DFT results

Task: estimate the DFT (PBEsol) result for ordered Mo0.5W0.5Ge2 (Cmmm) (at 8 GPa).
Answer: theoretical VBM–CBM gap 0.00 eV

Q: What does PBEsol0 give for BeAs2 (P21/c) (at 5 GPa)?
A: The theoretical VBM–CBM gap is 1.99 eV.